* Ga2Se3 (digallium triselenide) [No. 166]: LDA D(E) averaged from about 0.2 eV below to about 0.2 eV above EF 0.199 states/eV per atom